First-principles data

Crystal & Symmetry & Case & Theory & Remark & Result & experiment \\
\hline
CsBiTi2O6 & P4/mmm & - & MACE-MPA-0 (machine-learned potential) & without LO-TO splitting & highest Γ-point phonon frequency 735 cm^-1 & - \\
Bi1 F1 O1 & R$\bar{3}$m, #166 & biaxial ε$_{∥}$ = -1.2%, (0001) plane & PBEsol & - & out-of-plane strain ε$_{⊥}$ for the (0001) orientation 1.323 % & - \\
Sr2MoCrO6 & P4/mmm & +2% biaxial strain in the (001) plane & PBE & not the ground state & magnetic moment 0.2 μB/atom & - \\
rock-salt LiI & - & - & PBE0@PBE & - & calculated energy gap 6.0 eV & band gap = 6.0 eV \\